Q: What does r²SCAN give for monoclinic RbMg(CO$_{3}$)$_{2}$ (space group C2/c, monoclinic)?
A: The net spin moment is 0.1 μB per atom.

Task: estimate the r²SCAN result for monoclinic V$_{5}$Ru$_{6}$Ge (space group P2/m, monoclinic).
Answer: net spin moment 0.0 μB per atom

Task: estimate the r2SCAN+rVV10 result for monoclinic Na$_{3}$GdAt$_{6}$ (space group C2, monoclinic).
Answer: net spin moment 0.7 μB per atom

Q: What does r2SCAN+rVV10 give for orthorhombic Rb$_{2}$MnTe$_{2}$ (space group Ibam, orthorhombic)?
A: The net spin moment is 0.0 μB per atom.

Task: estimate the r2SCAN+rVV10 result for hexagonal Cs$_{6}$OsP$_{4}$ (space group P6$_{3}$mc, hexagonal).
Answer: net spin moment 0.0 μB per atom

Q: What does r²SCAN give for orthorhombic Hf$_{3}$Fe$_{4}$Ge$_{2}$Si$_{2}$ (space group Immm, orthorhombic)?
A: The net spin moment is 0.0 μB per atom.

Q: What does r²SCAN give for orthorhombic CoPd$_{2}$Se$_{4}$ (space group Imma, orthorhombic)?
A: The net spin moment is 0.0 μB per atom.

Task: estimate the r²SCAN result for tetragonal La$_{15}$In$_{4}$Sn (space group P4/mmm, tetragonal).
Answer: net spin moment 0.1 μB per atom